Within DFT-PBEsol, Pca2₁ Hf0.5Zr0.5O2 with 3.12% Mg on cation sites, compensated by vacancies on 1.56% of O sites ((111) thin film, 0% epitaxial strain, one Zr16Hf15MgO63 SQS supercell, lowest unconstrained path found for ferroelectric switching of 32 f.u.) (remark: not checked against measurements; its saddle is one of uniform reversal) is found to have a ferroelectric switching barrier of 43.1 meV per formula unit. A C atom (bonded to H, O and C, and to 2 W of the surface) of intact adsorbed MeCHO on bare W(110) (coverage 0.88 per nm²) was studied in r2SCAN ΔSCF on r2SCAN+rVV10 geometries (remark: its lab check passed, but had no case like this), where its carbon 1s electron binding energy below the Fermi level after calibration against a single experimental peak equals 285.69 eV. the gas-phase reaction ReF6 → ReF5 + F was studied in CCSD(T)//PBE0-D3(BJ) (remark: spin-orbit coupling is treated only roughly), where its ΔH_diss(298 K) of the bond equals 372.5 kJ/mol. Interstitial H (charge -1; 9.1 Å into the Si from the interface; nearest its centre are H at 0.0 Å, Si at 1.7 Å and Si at 2.4 Å) in a stack of model structure 2 for the SiO2-on-Si(001) system was studied in PBEsol on HSE06 geometries (remark: atoms' shifts narrowly missed their lab check; one small model of the interface), where its defect-induced Si 2p core-level binding-energy shift without final-state effects, for an individual atom 1.7 Å from the defect centre equals -0.43 eV, its defect-induced Si 2p core-level binding-energy shift without final-state effects, for an individual atom 2.4 Å from the defect centre equals -0.34 eV, its defect-induced ΔEB(Si 2p) (initial state, averaged over 2 atoms 2.5 Å from the defect center) equals -0.35 eV, its defect-induced ΔEB(Si 2p) (initial state, averaged over 3 atoms 2.6 Å from the defect center) equals -0.45 eV, its defect-induced ΔEB(Si 2p) (initial state, averaged over 3 atoms 2.9 Å from the defect center) equals -0.29 eV and its defect-induced Si 2p core-level binding-energy shift without final-state effects, for an individual atom 4.2 Å from the defect centre equals -0.52 eV. Within RPBE + dilute-defect thermodynamics, a vacant tantalum site in TaSi2 (tantalum silicide) (space group No. 180) (remark: not checked against measurements) is found to have an effective defect formation energy in the stoichiometric compound at low temperature of 1.74 eV. Within DFT (LDA), strontium-doped wurtzite ZnO (16.7% of cation sites) (zero pressure, one Zn40Sr8O48 SQS) (remark: the same calculation in HSE06 missed its lab check) is found to have a computed band-gap energy (counting any defect levels) of 1.19 eV. Within r2SCAN-D4/SMD//B3LYP-D4, the aqueous reaction HF + H4F2O3Si3 (SMILES F[Si]1(F)O[SiH2]O[SiH2]O1) → SiF3(OSiH2OSiH2OH) (undissociated solutes at 1 mol L⁻¹ in pure water, no explicit solvent molecules) (remark: checked against only a few measurements; the continuum hydrates HF too weakly) is found to have a Gibbs free energy of reaction at 25 °C of -16.9 kJ/mol. Fluorine at an interstitial site in zinc-blende BN (in the q = -1 charge state) was studied in DFT-HSE06, where its fluorine–boron distance for the 4 closest boron neighbors equals 1.59 Å, its longitudinal force constant ΦL(F–B) for the 4 B atoms nearest to F equals -1.4 eV/Å², its fluorine–nitrogen distance for the 6 closest nitrogen neighbors equals 1.96 Å and its longitudinal force constant ΦL(F–N) for the 6 N atoms nearest to F equals 21.4 eV/Å². C11b Hf2Cu was studied in PBEsol + Boltzmann transport with electron-phonon scattering (remark: the same calculation in r2SCAN missed its lab check on Hall coefficients for a constant mean free path), where its ordinary Hall coefficient R0 at 295 K in a weak field parallel to a (negative for electron-like carriers) equals 2.06 ×10⁻¹⁰ m³/C, its weak-field ordinary Hall constant at 295 K for a c-axis field (positive if hole-like) equals 0.762 ×10⁻¹⁰ m³/C, its ordinary RH at 295 K (low-field limit, directional average, negative if electron-like) equals 1.63 ×10⁻¹⁰ m³/C and its lattice-scattering-limited Hall mobility at 295 K based on averages over directions equals 6.7 cm² V⁻¹ s⁻¹. Within B2GP-PLYP-D3(BJ)//ωB97X-D3(BJ), the gas-phase dissociation nPrCOOH → CH3CH2CH2CO2 + H (parent molecule: butyric acid) (remark: not checked against measurements) is found to have a BDE(0 K) of 4.57 eV. Within DD-r2SCAN, a vacant oxygen site in cubic Y2O3 (ground-state structure at each charge state q) (remark: not checked against measurements) is found to have a relaxation volume in charge state 0 of 1.5 Å3, a lower bound over defect orientations of the formation energy change per unit tensile biaxial strain in the (001) plane, defect charge 0 of -23 meV/%, a largest (most positive or least negative) strain derivative of the formation energy among defect orientations, (001) biaxial tension, q = 0 of -8 meV/%, a dE_f/dε for uniaxial stress ∥ [110] (ε > 0 in tension, q = 0, min. over orientations) of -14 meV/% and a dE_f/dε for uniaxial stress ∥ [110] (ε > 0 in tension, q = 0, max. over orientations) of 3 meV/%. Within ωB97M-V/SMD//B3LYP-D4, the first intermediate in the aqueous cleavage of the Si-Si bond of SiH(SiH3)2-SiH3 (a cluster model of silicon) by OH⁻ with N(CH3)4⁺ (3 further explicit waters, etchant at 1 mol/L, its parts already together, associative path; at this point: adduct) is found to have a Wiberg bond index of the Si–Si bond to the leaving group of 0.69, an IAO charge on the central Si atom of 0.39 e, an IAO-derived partial atomic charge on the Si being displaced of 0.10 e and a new-bond Si–O Wiberg index of 0.40. Within DFT-HSE06, a mercury atom occupying a gallium lattice site in InGaZnO4 (indium gallium zinc oxide) (space group No. 10) (ordered-cation model, ground-state structure for each q) (remark: not checked against measurements) is found to have a variation in defect formation energy with Fermi level at the top of the valence band, charge state -1, isotropic volume change of -1.5% of 206 meV, a variation in defect formation energy with Fermi level at the top of the valence band, charge state -1, isotropic volume change of +1.5% of -203 meV, a strain-induced shift in formation energy under -2% in-plane biaxial strain on (001), q = -1, EF = E_VBM of 318 meV, a strain-induced shift in formation energy under +2% in-plane biaxial strain on (001), q = -1, EF = E_VBM of -291 meV, a formation energy change ΔE_form at the VBM for defect charge -1 (uniaxial stress ∥ [100], -1% strain) of 22 meV and a formation energy change ΔE_form at the VBM for defect charge -1 (uniaxial stress ∥ [100], +1% strain) of -23 meV. Within ωB97M-V//ωB97X-D3(BJ), the reaction NbBr(g) + e⁻ → Nb⁺(g) + Br⁻(g) + e⁻ (remark: not checked against measurements; an atom's spin-orbit lowering may be too small) is found to have a reaction threshold energy from thermochemistry at 0 K of 7.19 eV. Within LAK on r2SCAN geometries, an O atom (bonded to 3 Ga; 3.77 Å from the defect) at interstitial H (charge -1; as H on metal; nearest metals Zn at 1.6 Å, In at 1.9 Å, In at 3.0 Å, Zn at 3.3 Å and Zn at 3.3 Å) in amorphous In-Ga-Zn-O (In:Ga:Zn = 2:2:1) (remark: such values missed their lab check; a learned potential made the glass; usually not the lowest form at this charge; includes a lasting rearrangement of the glass) is found to have a ¹⁷O quadrupole coupling constant (C_Q) of 4.59 MHz. Within scalar-relativistic CCSD(T), the isolated neutral Na–Hg diatomic system (head-on impact, CM-frame energies, lowest electronic state obtained) (remark: not checked against measurements) is found to have a r_min(E = 1 eV) of 2.284 Å, a r_min(E = 3 eV) of 1.970 Å, a r_min(E = 10 eV) of 1.621 Å, a r_min(E = 30 eV) of 1.328 Å, a r_min(E = 100 eV) of 1.035 Å and a r_min(E = 300 eV) of 0.781 Å. Within r2SCAN+rVV10, t-ZrO2 (space group P42/nmc) co-doped with 6.25% Y and 6.25% Ga on cation sites plus 3.12% compensating V_O per O site (zero pressure, one Zr28Y2Ga2O62 SQS) is found to have a mean Z* of Y of 3.98 e, a mean Z* of Zr of 5.35 e, a mean Z* of Ga of 3.27 e and a mean Z* of O of -2.65 e. Within DFT-r2SCAN, (Si, Ce) co-doped monoclinic ZrO2 (P21/c) with 6.25% Si and 6.25% Ce on the cation sites (zero pressure, one Zr28Si2Ce2O64 SQS) (remark: not checked against measurements; the monoclinic phase is strongly distorted) is found to have a smallest pseudocubic lattice constant of 5.163 Å, a middle pseudocubic lattice parameter of 5.166 Å and a longest pseudocubic lattice parameter of 5.408 Å. parallel bilayer InSe with AbbA BccB stacking (εxx = εyy = -1%, atomic planes listed from the bottom, A/B/C for anions and a/b/c for cations) was studied in r2SCAN+rVV10 (remark: not checked against measurements), where its VB maximum position w.r.t. the vacuum above the slab (at 0.19 of the Γ→K segment) equals -6.005 eV, its fraction of the VBM state localized on layer 1 from the bottom equals 50 %, its fraction of the VBM state localized on layer 2 from the bottom equals 50 %, its vacuum-aligned CBM at the Gamma point (top-side vacuum reference) equals -4.296 eV, its wavefunction weight on layer 1 from the bottom at the conduction band edge Ec equals 49 % and its wavefunction weight on layer 2 from the bottom at the conduction band edge Ec equals 51 %. Within ωB97M-V//ωB97X-D3(BJ), the gas-phase dissociative electron attachment e⁻ + Zn(EtCp) → Zn + EtCp⁻ (remark: not checked against measurements) is found to have a reaction threshold energy from thermochemistry at 0 K of -1.11 eV. A C atom (in C4F5; bonded to 2 C, and to Ti of the surface) of reacted octafluorocyclobutane (split into F (on Ti), C4F5 (on Ti) and 2 × F (on Si and Ti)) on bare TiSi2 (001) substrate (C54 phase) (adsorbed at an areal density of 0.64/nm²) was studied in r2SCAN+rVV10 (remark: the thin slab distorts; the surface is metastable, as it has a lower form; other products may be lower), where its shortest C-C bond distance equals 1.35 Å, its longest C–C bond length equals 1.53 Å, its distance from adsorbate C to the bonded surface Ti atom equals 2.15 Å and its height above the topmost non-hydrogen atom of the adsorbate-free surface equals 2.2 Å. Within DFT (LDA), La,Mo-codoped polar orthorhombic HfO2 (Pca2₁) with 6.25% La and 3.12% Mo on the cation sites (stress-free, single Hf29La2MoO64 special quasirandom structure, collective polarization reversal through the Pbcm intermediate with oxygen crossing the cation planes) (remark: not checked against measurements) is found to have a ferroelectric switching barrier of 147.0 meV per formula unit, a ΔE between final and initial polarization states, E_final − E_initial, with dopants kept on their original sites of 3.2 meV per formula unit and a spontaneous polarization Ps (half the switched charge along c) of 67.5 μC/cm². the decomposition of surface-bound CHNH to surface-bound HCN and hydrogen adatom on Mo(110) was studied in optB88-vdW//rev-vdW-DF2 (remark: not checked against measurements), where its reaction energy E_rxn, non-interacting separate adsorbates equals -0.66 eV. An O atom (in OH; bonded to H, and to 3 Ta of the surface) of reacted acetic acid (split into C2H3O (on Ta) and OH (on Ta)) on bare Ta(110) (coverage 0.81 per nm²) was studied in r2SCAN ΔSCF on r2SCAN+rVV10 geometries (remark: not checked against measurements; other products may be lower), where its XPS chemical shift of O 1s vs. O bonded to H and C in the free AcOH molecule, corrected by adding the adsorbate-free surface's work function equals -2.48 eV, its initial-state part of the O 1s shift (relative to O bonded to H and C in gaseous AcOH, after adding the adsorbate-free surface's work function) equals 1.31 eV and its final-state (screening) part of the O 1s shift (relative to O bonded to H and C in gaseous AcOH, after adding the adsorbate-free surface's work function) equals -3.79 eV. An O atom (bonded to 2 In, 1 Ga and 1 Zn; 3.52 Å from the defect) at an O vacancy holding one H (charge +1; as H on metal; the missing O was bonded to 3 In and 1 Zn; nearest metals Zn at 1.9 Å, In at 2.1 Å, In at 2.5 Å, In at 2.6 Å and Zn at 3.5 Å) in amorphous In-Ga-Zn-O (In:Ga:Zn = 2:1:1) was studied in DFT-r2SCAN (remark: not checked against measurements; a learned potential made the glass; without the cell's charged background, about 0.2 eV higher per unit of positive charge; with the core hole its sign may differ), where its initial-state O 1s binding energy relative to the average for oxygen in the defect-free film equals 0.33 eV and its initial-state oxygen 1s core-electron binding energy minus that of the same atom without the defect equals 0.09 eV. adsorbed cyclo[C(C(CH)(CH3))CHCHC(CH2)CHCH] on the Ru(0001) surface was studied in RPBE//rev-vdW-DF2 (remark: the same calculation in rev-vdW-DF2 missed its lab check), where its energy of formation from CH4(g) and H2(g) equals 10.91 eV. The etch step (*Ge)2(*GeH)GeH + H(g) → (*Ge)2GeH2 + *GeH• (H• breaking the Ge-Ge dimer bond) on Ge(100)-(2×1), with one H on each dimer atom (1.28 nm² cell) was studied in r2SCAN+rVV10, where its Δμ⊥ per cell (initial surface → adsorbed products, outward positive) equals -0.01 e Å. Within r2SCAN+rVV10, the reaction Hf* + 4 Cl* + 3 HI(g) → Hf vacancy + HfClI3(g) + 3 HCl(g) at a top Hf atom (originally bonded to 4 O and 3 Cl) on Cl-covered monoclinic HfO2(-111), 9.2 Cl atoms/nm² (A = 1.31 nm² per surface cell) (remark: this method missed its lab check on which materials etch; includes the strain of a crowded layer; may include a rearrangement of the surface) is found to have an overall ΔE per removed atom of 1.92 eV. Within DFT-r2SCAN, an additional Al atom dissolved in a-SiC:H (42% H) (charge state +1, averaged over cells) (remark: the glass is a bond-switching model) is found to have a transition-state total magnetic moment for migration of 0 μ_B, a dNN(Al) at the migration transition state of 1.72 Å and a transition-state strain energy of the glass matrix for migration of 2.85 eV. Within harmonic transition-state theory on rev-vdW-DF2, the reaction N2H4* + Cl* → NH2NH* + HCl* on the Ni(111) surface (remark: this method missed its lab check on barriers; probably too high; only an estimate, as no saddle converged) is found to have a common logarithm of the rate constant of the forward reaction in s⁻¹ per site, at 200 °C and unit coverages of 1.3, a common logarithm of the rate constant of the forward reaction in s⁻¹ per site, at 300 °C and unit coverages of 3.6, a common logarithm of the rate constant of the forward reaction in s⁻¹ per site, at 400 °C and unit coverages of 5.2 and a log10(k_rev/s⁻¹) at 300 °C, per site at unit coverages of 11.1. rutile TiO2 with 1 Sn for Ti in 8 formula units ((001) film at +2% biaxial strain, space group P1, the ideal rutile cell's axes a ≤ b) was studied in DFT-PBEsol (remark: not checked against measurements; functionals disagree on whether it's polar; undoped rutile TiO2 comes out much too soft; includes local shifts around the defects), where its mean polar displacement Δ_Ti along a equals 0.020 Å, its mean Ti polar displacement along the b axis equals 0.025 Å and its c component of the average Ti polar displacement equals 0.005 Å. Within transition-state theory on r2SCAN+rVV10, the reaction MoCl5 → MoCl4* + Cl* at a full inhibitor layer of hexanethiol (bound by HexSH → C6H13S* + ½ H2; 5.6 per nm²), less one molecule per cell, on clean TiN (100) facet (lateral cell area 1.78 nm², under 10 Pa of gas) (remark: not checked against measurements; from a constrained structure, not a true saddle; the adsorbed precursor is ionized, so this holds only at about one per cell; the inhibitors move aside, over an unknown barrier; the top may be a constrained point on the way into the layer; with estimated vibrations) is found to have an Ea(from adsorbed state, 400 °C) in the Arrhenius rate law of 0.36 eV, a log₁₀ of the Arrhenius prefactor for the surface reaction starting from the adsorbed state, in s⁻¹, at 400 °C of 12.2 and a log10 k_fwd (k_fwd in s⁻¹, adsorbed reactant) at 400 °C of 9.5.